Calculated properties

At the rev-vdW-DF2 level, the reaction CO2* → CO* + O* on Al-terminated D023-ZrAl3(110) shows an O-C separation at the saddle point for the dissociating bond of 1.71 Å, an imaginary frequency of the transition state (magnitude, rigid slab) of 236 cm^-1, a net charge on the adsorbate at the saddle point (Bader partitioning) of -2.78 e and a ZPVE correction to the forward barrier height of -0.06 eV.